With r2SCAN+rVV10, we obtain for a surface O atom (bonded to Si, and to Si of the adsorbate; accepting an H bond from O; 0.2 Å above the adsorbate-free surface's top heavy atom) beside the adsorbed product of the step O-H* + Si2Cl6 → O-Si(SiCl3)Cl2* + HCl (SiCl3 = trichlorosilyl) on hydroxylated α-quartz SiO2(0001) (9.7 geminal OH/nm²) (surface concentration Γ = 0.70 nm⁻²) (remark: the product may have lower forms) a bond length O-Si of 1.64 Å, a bond length O-Si (to the adsorbate) of 1.63 Å and a hydrogen-bond length from H to its acceptor (accepted from O) of 2.00 Å.